r²SCAN run on intermetallic ScMgAg4 in #65 finished: absorption of a small sphere in water (400 to 700 nm) = 20 μm²/μm³, absorption of a small sphere in water (700 to 1350 nm) = 7.9 μm²/μm³
r²SCAN shifted to the HSE06 gap run on La2PuTaN5 (lanthanum plutonium tantalum nitride) in #36 finished: computed onset above band gap = 0.53 eV, onset of direct absorption at 10 per μm = 1.97 eV, direct absorption at 589 nm = 15 per μm, efficiency of an ideal solar cell 0.5 μm thick by direct absorption = 17.6 %
r²SCAN+rVV10 run on NaCa2BiCl8 (sodium calcium bismuth chloride) in #10 finished: mean Bader basin volume (Na) = 9.2 Å³, mean Bader basin volume (Ca) = 13.3 Å³, mean Bader basin volume (Bi) = 20.3 Å³, mean Bader basin volume (Cl) = 34.0 Å³
r²SCAN run on La3Pd2Zn2Si4 (lanthanum palladium zinc silicide) in #71 finished: quadrupole coupling size (Zn) = 9.65 MHz, highest NQR line (Zn) = 2.89 MHz